Formula	Symmetry	System	Method	Computed electronic band gap [eV]	expt.
trigonal lithium barium cadmium sulfide (Li2Ba6Cd2S9)	P3m1	-	r2SCAN+rVV10	1.13	-
orthorhombic thallium lead oxide (Tl2PbO2)	Pnma	-	hybrid DFT (HSE06)	1.22	-
tetragonal titanium manganese cobalt boride (Ti2MnCo5B2)	P4/mbm	-	DFT (PBE)	0.00	-
BaSrCa2Sn2	Pmn21	-	DFT (PBE)	0.31	-
CsCuMnF6	P-1	-	r2SCAN+U	0.90	-
LiMg2AlTe4	Pc	-	HSEsol	3.05	-
hexagonal SbI3	P6_3/mmc	-	HSE06+D3	2.23	SbI3 (R-3): band gap = 2.3 eV
monoclinic La2I2Br	C2/m	-	hybrid DFT (HSE06)	0.65	-
triclinic MoNCl3	P-1	-	hybrid DFT (HSE06)	2.72	-
Mn2VO4	Cm	-	DFT (r2SCAN)	0.00	-
delafossite LuAgO2	-	-	G0W0 with spin-orbit coupling	3.89	-
In2Si2O7	C2/m	-	hybrid DFT (HSE06)	4.72	-
monoclinic yttrium hafnium niobium oxide (YHf2NbO8)	C2	-	hybrid DFT (HSE06)	5.12	-
trigonal Ta2CTe2	P-3m1	-	hybrid DFT (HSE06)	0.00	-
monoclinic manganese ruthenium oxide (MnRuO4)	P2_1/c	-	r2SCAN+U	0.08	-
orthorhombic BeP2O6	Fdd2	-	hybrid DFT (HSE06)	7.92	-
tetragonal magnesium zinc beryllium telluride (MgZn2BeTe4)	I-4	start: r²SCAN	GW (G0W0 from r2SCAN)	3.31	-
orthorhombic actinium magnesium oxide (Ac2MgO4)	Cmce	-	hybrid DFT (HSE06)	4.11	-
orthorhombic thorium carbide (Th3C)	Immm	-	DFT (r2SCAN)	0.00	-
cubic bismuth thorium telluride (Bi2Th3Te5)	I-43m	-	hybrid DFT (HSE06)	0.00	-
trigonal lithium indium oxide (Li3InO3)	P-31c	-	DFT (r2SCAN)	3.76	-
Ba3Sn2O6(OH)2	P1	-	r2SCAN+rVV10	2.39	-
orthorhombic ScAsO4	Cmcm	-	hybrid DFT (HSE06)	5.98	-
Cs3TaSnP4	Cmm2	-	hybrid DFT (HSE06)	1.56	-